First-principles data

Compound; Symmetry; System; Method; Remark; Reciprocal of the direction-averaged inverse hole effective mass [mₑ]
B2O3; R-3c; +3% biaxial strain in the (0001) plane, other dimensions held; r²SCAN+rVV10; doubtful; 2.013
InAl3P4; #6; at 0.5 GPa; GLLB-SC; -; 0.435